Computed values

orthorhombic ScRuZn (Imma) by DFT (r2SCAN) -> CIE L* 81, CIELAB a* 1, yellowness (b*) 3, C* (CIELAB color) 3